We ran r2SCAN+U+rVV10 on monoclinic Tl2MnIn2Cl6 (C2/m) and found that its Tl-site Vzz is 5.82 ×10²¹ V/m², its EFG asymmetry parameter η at the Tl site is 0.11, its Mn-site Vzz is -0.32 ×10²¹ V/m², its EFG asymmetry parameter η at the Mn site is 0.13, its Mn quadrupolar coupling constant CQ (absolute value) is 2.55 MHz and its position of the highest-frequency peak in the manganese NQR spectrum is 0.762 MHz.

When LaPd2Al2 (I4/mmm) is calculated with DFT-r2SCAN, the Pd quadrupolar coupling constant CQ (absolute value) is 15.8 MHz, the position of the highest-frequency peak in the palladium NQR spectrum is 4.74 MHz, the Al-site Vzz is 0.50 ×10²¹ V/m², the EFG asymmetry parameter η at the Al site is 0.00, the Al quadrupolar coupling constant CQ (absolute value) is 1.79 MHz and the position of the highest-frequency peak in the aluminum NQR spectrum is 0.536 MHz.